{"formula": "orthorhombic ordered CdS0.5Te0.5(100) slab", "sg": "Pmn2_1, no. 31", "case": "8.7 Å film", "xc": "r2SCAN", "calculated bandgap [eV]": 1.98}
{"formula": "monoclinic ordered CuCNSe0.5S0.5", "sg": "Pm, no. 6", "xc": "r2SCAN", "calculated bandgap [eV]": 2.29}
{"formula": "monoclinic ordered Sn0.4Ge0.6S0.2Te0.8", "sg": "Cm, no. 8", "xc": "mBJ", "harmonic mean of the directional hole effective masses [m_e]": 0.270, "median optical transition energy E_med [eV]": 2.223}
{"formula": "hexagonal In2AlAs3(10-10) slab", "sg": "P6_3mc, no. 186", "case": "3.6 Å film", "xc": "PBEsol", "calculated bandgap [eV]": 1.55}
{"formula": "Ca6CoNiMn2O12", "sg": "R32", "xc": "PBEsol+DMFT", "remark": "not the ground state", "maximum dynamically screened moment of a d shell in the paramagnetic state [Bohr magnetons]": 2.927, "instantaneous d-shell moment (maximum over sites) [Bohr magnetons]": 3.119}
{"formula": "orthorhombic ordered In0.4Ga0.6P0.2As0.8", "sg": "Imm2, no. 44", "xc": "PET-OMat-S+D3(BJ) (machine-learned potential)", "G_Hill [GPa]": 31.41, "E_Hill [GPa]": 80.56, "Hill-averaged Poisson ratio": 0.283, "Vickers hardness (empirical model) [GPa]": 4.742, "longitudinal sound velocity vl (polycrystalline) [km/s]": 4.459, "transverse elastic wave velocity in the polycrystal [km/s]": 2.454}
{"formula": "trigonal SrBi2O6", "sg": "P-31m, no. 162", "case": "Na_Bi center, 1 in 6", "xc": "r2SCAN", "cell length a [Å]": 5.686, "c-axis lattice parameter [Å]": 5.228, "avg. dopant–NN distance (6 neighbors) [Å]": 2.299, "volumetric strain based on volume per atom [%]": 0.938}
{"formula": "CrAl", "sg": "P4/nmm", "case": "(101) surface, 10.6 Å film", "xc": "r2SCAN", "WF [eV]": 3.84}
{"formula": "orthorhombic TaW2Sn", "sg": "Ama2, no. 40", "xc": "PBEsol", "calculated bandgap [eV]": 0.00}
{"formula": "tetragonal Sr2Pt3AgSn4", "sg": "P-4m2, no. 115", "case": "Pd_Pt center (4-fold site), 1 in 12", "xc": "HSE06", "substitution energy E_sub [eV]": 0.04}
{"formula": "Ti3Pd4In2", "sg": "P-3m1", "xc": "MS-B86bl", "magnetic moment [μB per atom]": 0.20}
{"formula": "Mg2Ru2Sn", "sg": "P4/mbm", "case": "(100) surface, 9.9 Å film", "xc": "HSE06", "calculated bandgap [eV]": 0.00}
{"formula": "monoclinic BiAlTe3", "sg": "P2_1/m, no. 11", "xc": "LDA", "calculated bandgap [eV]": 0.00}
{"formula": "tetragonal NbPd3Zn2(110) slab", "sg": "P4/mmm, no. 123", "case": "6.0 Å film", "xc": "r2SCAN", "density of states within about 0.2 eV of the Fermi energy [states/eV per atom]": 0.537}
{"formula": "cubic IrNiCuAl(110) slab", "sg": "F-43m, no. 216", "case": "8.2 Å film", "xc": "HISS", "calculated bandgap [eV]": 0.00}
{"formula": "ZnMoN2", "sg": "P63mc", "case": "(11-20) surface, 7.2 Å film", "xc": "HSEsol", "EA [eV]": 3.68}
{"formula": "La4GePTe2", "sg": "P2/m", "case": "neutral La vacancy (next to 1 Ge, 2 P and 3 Te), 32-atom cell, from the pure elements", "xc": "PBEsol", "E_form [eV]": 4.20}
{"formula": "KRb2Tl3I6", "sg": "C2/m", "xc": "PET-OMAD-S (machine-learned potential)", "V/N [Å³ per atom]": 43.5}
{"formula": "rhombohedral Pt2PdNi4", "sg": "R3m, no. 160", "xc": "PBEsol", "enthalpy of formation [eV atom⁻¹]": 0.06}
{"formula": "triclinic InSb3S2Te4", "sg": "P1, no. 1", "case": "neutral V_Te center (next to 1 S, 3 Sb and 2 Te), 30-atom cell", "xc": "rVV10", "calculated highest occupied to lowest unoccupied eigenvalue gap [eV]": 0.000}
{"formula": "chalcopyrite CdGeAs2", "sg": "I-42d, no. 122", "case": "Bi_Ge center, 1 in 10", "xc": "vdW-DF3-opt1", "remark": "doubtful: it includes the strain energy of another functional's geometry", "substitution energy E_sub [eV]": 1.07}
{"formula": "trigonal Ca3Pd9B2Sn", "sg": "P-3m1, no. 164", "case": "Na_Ca center (12-fold site), 1 in 6", "xc": "WC", "density of states within about 0.4 eV of the Fermi energy [states/eV per atom]": 0.337}
{"formula": "rhombohedral CaZrNi2Sb2(11-20) slab", "sg": "R3m, no. 160", "case": "4.3 Å film", "xc": "LDA", "ionization potential (IP) [eV]": 3.74}
{"formula": "ilmenite LiNbO3", "case": "Pb_Nb center, 1 in 8", "xc": "PBEsol", "cell spin magnetic moment [Bohr magnetons]": 1, "largest on-site spin moment [Bohr magnetons]": 0.138}